TaTiMg2N4 in P2/m, monoclinic
functional: r2SCAN
V/N: 10 Å3/atom

TiW in Fd-3m, cubic
functional: LDA
V/N: 15 Å3/atom

MoK2O2S2 in C2/c, monoclinic
functional: HSE06
V/N: 24 Å3/atom

ScAlN2 in R-3m, +1% biaxial strain in the (0001) plane
functional: r2SCAN
V/N: 10 Å3/atom